At the vdW-DF3-opt2 level, a two-dimensional crystal of WMoS2Se2 (C2/m, No. 12) (1 layer) (remark: doubtful: it includes the strain energy of another functional's geometry) shows a formation enthalpy of -0.74 eV per atom.
At the SevenNet-0 (machine-learned potential) level, TiCoSi (P-62m, No. 189) shows a formation enthalpy of -0.84 eV per atom.
According to HSE06, Zr2Ti4TaMoGe4 (I4mm, No. 107) has a formation enthalpy of -0.58 eV per atom.
According to OFR2, Cs2TaI6 (Fm-3m, No. 225) (remark: doubtful: it includes the strain energy of another functional's geometry) has a formation enthalpy of -1.22 eV per atom.
At the PBEsol+D3(BJ) level, SiGeS4 (P21) (remark: doubtful: it includes the strain energy of another functional's geometry) shows a formation enthalpy of -0.59 eV per atom.
At the PBEsol level, Y2Pt2Sn (P4/mbm) shows a formation enthalpy of -1.14 eV per atom.
According to HSE06, Zr6VSb2 (P-62m, No. 189) has a formation enthalpy of -0.52 eV per atom.
At the r2SCAN level, Sc2NiPtSe7 (Imma, No. 74) shows a formation enthalpy of -0.95 eV per atom.
At the PET-OMat-S (machine-learned potential) level, SrCa3Au2Zn6 (Pm) shows a formation enthalpy of -0.45 eV per atom.
According to r2SCAN+rVV10, WFe2Ni (I-4m2, No. 119) (remark: doubtful: it includes the strain energy of another functional's geometry) has a formation enthalpy of 0.14 eV per atom.
According to r2SCAN, Mg2CdZn2Se5 (Imm2, No. 44) has a formation enthalpy of -1.07 eV per atom.
At the MACE-MPA-0 (machine-learned potential) level, pyrite-type IrS2 shows a formation enthalpy of -0.35 eV per atom. When IrS2 (Pnma) is measured, the formation enthalpy is -33 kcal/mol, or -0.477 eV/atom (298 K).
According to HSE06, SrYSb (I4/mmm, No. 139) (remark: doubtful: it includes the strain energy of another functional's geometry) has a formation enthalpy of -0.96 eV per atom.
At the vdW-DF-cx level, Pt5In (C2/m, No. 12) (remark: doubtful: it includes the strain energy of another functional's geometry) shows a formation enthalpy of -0.22 eV per atom.
At the SevenNet-l3i5 (machine-learned potential) level, Cs2AgCuCl6 (I4/mmm, No. 139) shows a formation enthalpy of -1.16 eV per atom.
According to LDA, WPd8 (I4/mmm, No. 139) (remark: doubtful: it includes the strain energy of another functional's geometry) has a formation enthalpy of -0.12 eV per atom.
According to MS1, BaCuSe2 (P4/nmm, No. 129) (remark: doubtful: it includes the strain energy of another functional's geometry) has a formation enthalpy of -1.18 eV per atom.
According to MS0, ordered Cd0.25Zn0.75O (R-3m, No. 166) (remark: doubtful: it includes the strain energy of another functional's geometry) has a formation enthalpy of -1.25 eV per atom.
According to vdW-DF-cx, Sr2CdBiSb (Cmc21) (remark: doubtful: it includes the strain energy of another functional's geometry) has a formation enthalpy of -0.86 eV per atom.
According to r2SCAN+D3(BJ), ZrV4Ru5 (P4/mmm, No. 123) has a formation enthalpy of -0.36 eV per atom.
According to optPBE-vdW, Co5RuGe2Si (Amm2, No. 38) has a formation enthalpy of -0.11 eV per atom.
At the PET-OMat-S (machine-learned potential) level, Ti3Pt2NiAl3 (P-62m, No. 189) shows a formation enthalpy of -0.80 eV per atom.
At the r2SCAN level, PdNb2S6 (C2/m, No. 12) (remark: doubtful: it includes the strain energy of another functional's geometry) shows a formation enthalpy of -0.93 eV per atom.
At the PBEsol level, IrCoGe4 (P4/mmm, No. 123) shows a formation enthalpy of -0.22 eV per atom.